a free-standing (101) film of 6 cation layers cut from tetragonal (P42/nmc) ZrO2, indexed on a 3.6 × 3.6 × 5.2 Å cell, bare, doped with 1 Hf for Zr per 45 Å² cell, dopants in the second cation layer by LDA on r2SCAN+rVV10 geometries (remark: the same calculation in r2SCAN+rVV10 missed its lab check) → segregation energy from the film's middle (negative if favorable) -0.012 eV per Hf